Formula & Symmetry & System & Method & Volume [Å³ per atom] \\
\hline
SnAgBaNaS$_4$ & #82 & at 3 GPa & PET-OMat-S (machine-learned potential) & 25 \\
LaPbSbO6 & P312 & at 15 GPa & BLYP & 14 \\